[hybrid DFT (HSE06)] Ra2ZrSnO6 (space group Fm-3m): mean atomic volume = 14.8 A^3/atom